First-principles data

Crystal & System & Theory & Mean length of the O-Ru bonds to the surface [Å] & Mean Bader charge of a molecule's largest adsorbed fragment [e] & Change in the cell's dipole moment from the uninhibited surface (positive if its positive end points outward) [e Å] \\
\hline
clean Ru(0001) & inhibitor layer of HCOOH (bound by HCOOH → CHO2* + ½ H2), 1.57 nm² cell, 0.6 molecules per nm² & r2SCAN+rVV10 & 2.10 & -0.61 & 0.19 \\